DFT results

We ran r²SCAN+rVV10 on NiCu2Al (I4/mmm) and found that its volume is 11.5 Å³ per atom. When ordered In0.5Ga0.5N (P3m1) (at 6 GPa) is calculated with GFN1-xTB (tight binding), the volume is 14.1 Å³ per atom. When VZn3 (Cmcm) is calculated with HSEsol, the calculated band gap is 0.00 eV. When LiBaN (P42/mmc) is calculated with DFT-LDA, the lowest optical phonon at the zone centre (negative if imaginary) is 92.42 cm⁻¹. We ran HSE06 hybrid DFT on K2Li2TiTe4 (C222) and found that its calculated band gap is 1.91 eV. We ran MEAM (force field) on D03 Fe3Al (+1.2% biaxial strain in the (111) plane) and found that its volume is 12.1 Å³ per atom. When NaAgCdSiTe4 (I-4) is calculated with DFT (PBEsol), the electron effective mass is 0.12 electron masses. When Pb3CdSSe3 (Imm2) is calculated with mTASK, the calculated band gap is 1.66 eV. We ran HSE06 hybrid DFT on ordered Sn0.5Si0.5HfO4 (Cmmm) and found that its calculated band gap is 3.63 eV. We ran r2SCAN meta-GGA on KGaSnS4 (I-4) (-0.75% biaxial strain in the (001) plane) and found that its lattice constant a is 6.723 Å, its lattice constant c is 8.755 Å, its density is 2.985 g/cm³, its mean distance to the nearest neighbour is 2.422 Å, its shortest distance from K to its first shell of neighbours is 3.088 Å and its longest distance from K to its first shell of neighbours is 3.088 Å. Experimentally, unstrained KGaSnS4 (cubic, Pa-3) has a density of 3.19 g/cm³ (X-ray density). We ran r²SCAN+SOC on Y3HfAl8 (P3m1) and found that its density of states within about 0.4 eV of the Fermi level is 0.460 states/eV per atom. We ran AM05 on NbMoN2 (Pmc21) and found that its density of states within about 0.2 eV of the Fermi level is 0.393 states/eV per atom. We ran DFT (PBEsol) on KNa2PO3S (Cm) and found that its static dielectric constant is 7.5. When AgInSb (P4/nmm) is calculated with AM05, the formation energy is 0.04 eV per atom. We ran r2SCAN meta-GGA on RbK4CuSb2 (R-3m) and found that its calculated band gap is 1.28 eV. We ran r2SCAN meta-GGA on Ta3MoAsP3 (Amm2) and found that its density of states within about 0.2 eV of the Fermi level is 0.364 states/eV per atom.